r2SCAN+rVV10 gives NaCl-type Al0.75Sc0.25N with 4.17% Ca and 4.17% Si substitution on the cation sublattice (stress-free, one quasi-random Al32Sc12Si2Ca2N48 cell) (remark: not checked against measurements) an a-axis lattice parameter of 4.200 Å.
HSE06 on r2SCAN geometries gives an In atom (bonded to 6 O at 2.07 to 2.52 Å) in amorphous In2O3 (defect-free, quenched sample 6) (remark: such values missed their lab check, which had only other elements; a learned potential made the glass) a C_Q(¹¹⁵In) of 167 MHz.